## triclinic C$_{10}$H$_{20}$N$_{6}$NiO$_{8}$S$_{2}$ in P$\bar{1}$
r2SCAN with spin–orbit coupling results
SOC-induced valence-band spin splitting: 0.00 meV
α (VB spin splitting): 0.00 eV Å
spin-orbit-induced spin splitting in the conduction band: 0.00 meV
k-linear conduction-band spin-splitting coefficient: 0.00 eV Å

## rhombohedral SnSc$_{3}$Na$_{3}$O$_{8}$ in R$\bar{3}$m
r2SCAN with spin–orbit coupling results
SOC-induced valence-band spin splitting: 0.00 meV
α (VB spin splitting): 0.00 eV Å
spin-orbit-induced spin splitting in the conduction band: 0.00 meV
k-linear conduction-band spin-splitting coefficient: 0.00 eV Å

## triclinic C$_{14}$H$_{13}$N$_{3}$O$_{8}$ in P$\bar{1}$
r2SCAN with spin–orbit coupling results
SOC-induced valence-band spin splitting: 0.00 meV
α (VB spin splitting): 0.00 eV Å
spin-orbit-induced spin splitting in the conduction band: 0.00 meV
k-linear conduction-band spin-splitting coefficient: 0.00 eV Å

## Li2SiOS2 in Cmc21
r2SCAN with spin–orbit coupling results
SOC-induced valence-band spin splitting: 1 meV
spin-orbit-induced spin splitting in the conduction band: 0.00 meV

## orthorhombic PdCuSbS$_{3}$ in P2$_{1}$2$_{1}$2$_{1}$
r2SCAN with spin–orbit coupling results
SOC-induced valence-band spin splitting: 28 meV
spin-orbit-induced spin splitting in the conduction band: 21 meV

## trigonal AlAgCaF$_{6}$ in P$\bar{3}$1c
r2SCAN with spin–orbit coupling results
SOC-induced valence-band spin splitting: 0.00 meV
α (VB spin splitting): 0.00 eV Å
spin-orbit-induced spin splitting in the conduction band: 0.00 meV
k-linear conduction-band spin-splitting coefficient: 0.00 eV Å

## Cs3Br2F in Cmcm
r2SCAN with spin–orbit coupling results
SOC-induced valence-band spin splitting: 0.00 meV
α (VB spin splitting): 0.00 eV Å
spin-orbit-induced spin splitting in the conduction band: 0.00 meV
k-linear conduction-band spin-splitting coefficient: 0.00 eV Å

## tetragonal AlCa$_{2}$O$_{3}$Cl in P4/nmm
r2SCAN with spin–orbit coupling results
SOC-induced valence-band spin splitting: 0.00 meV
α (VB spin splitting): 0.00 eV Å
spin-orbit-induced spin splitting in the conduction band: 0.00 meV
k-linear conduction-band spin-splitting coefficient: 0.00 eV Å

## CsSrRhF6 in Imma
r2SCAN with spin–orbit coupling results
SOC-induced valence-band spin splitting: 0.00 meV
α (VB spin splitting): 0.00 eV Å
spin-orbit-induced spin splitting in the conduction band: 0.00 meV
k-linear conduction-band spin-splitting coefficient: 0.00 eV Å

## C15H13Cl2NO2 in P-1
r2SCAN with spin–orbit coupling results
SOC-induced valence-band spin splitting: 0.00 meV
α (VB spin splitting): 0.00 eV Å
spin-orbit-induced spin splitting in the conduction band: 0.00 meV
k-linear conduction-band spin-splitting coefficient: 0.00 eV Å

## La2Ti3O9 in C2/m
r2SCAN with spin–orbit coupling results
SOC-induced valence-band spin splitting: 0.00 meV
α (VB spin splitting): 0.00 eV Å
spin-orbit-induced spin splitting in the conduction band: 0.00 meV
k-linear conduction-band spin-splitting coefficient: 0.00 eV Å

## trigonal Mg$_{5}$TeSe$_{4}$ in P3m1
r2SCAN with spin–orbit coupling results
SOC-induced valence-band spin splitting: 0.00 meV
spin-orbit-induced spin splitting in the conduction band: 0.00 meV